{"formula": "hydroxylated (101) face of α-cristobalite SiO2 with 4.9 OH nm⁻² present as single silanols", "case": "band of the O-H stretch of weakly hydrogen-bonded OH bonded to Si (4 modes per cell) at the reacting site before the step O-H* + MoOCl4 → O-MoOCl3* + HCl, 1.6 nm² surface cell", "xc": "r2SCAN+rVV10", "remark": "such values missed their lab check in r2SCAN+rVV10; rough for a hydrogen-bonded group", "band position with Morse anharmonic correction [1/cm]": 3498}
{"formula": "(0001)-oriented α-Al2O3 with a hydroxylated surface (15.3 bridging OH sites/nm²)", "case": "band of the O-H stretch of weakly hydrogen-bonded OH bonded to two Al (the higher in wavenumber of 2 such; 2 modes per cell) at the reacting site after the step O-H* + MoOCl4 → O-MoOCl3* + HCl, 1.4 nm² surface cell", "xc": "r2SCAN+rVV10", "remark": "such values missed their lab check in r2SCAN+rVV10; the product may have lower forms; rough for a hydrogen-bonded group", "band position with Morse anharmonic correction [1/cm]": 3509}
{"formula": "HfO2(-111) (monoclinic, hydroxylated, terminal OH 2.3/nm², bridging OH 2.3/nm²)", "case": "band of the O-H stretch of hydrogen-bonded OH bonded to two Hf (the higher in wavenumber of 2 such; one mode per cell) at the reacting site after the step O-H* + WF6 → O-WF5* + HF, 1.3 nm² surface cell", "xc": "r2SCAN+rVV10", "remark": "such values missed their lab check in r2SCAN+rVV10; the product may have lower forms; rough for a hydrogen-bonded group", "band position with Morse anharmonic correction [1/cm]": 3349}
{"formula": "AlN(0001) with Al on-top site coverages θ(NH2) = 0.75 and θ(NH3) = 0.25", "case": "band of the antisymmetric N-H stretch of weakly hydrogen-bonded NH2 bonded to Al (6 modes per cell), 1.0 nm² surface cell", "xc": "r2SCAN+rVV10", "remark": "the slab has an unscreened polarization field; rough for a hydrogen-bonded group", "band position with Morse anharmonic correction [1/cm]": 3419}